Q: What does MEAM (force field) give for the (10-10) surface plane of Pd₅Ni (P-3m1, No. 164) (t_film = 4.8 Å)?
A: The surface energy γ is 1.54 J m-2.

Q: What does DFT (PBE) give for the (010) surface plane of Sn₂Ge₃Se₂Te₃ (Cm, No. 8) (t_film = 8.3 Å) (remark: doubtful: it includes the strain energy of another functional's geometry)?
A: The surface energy γ is 0.11 J m-2.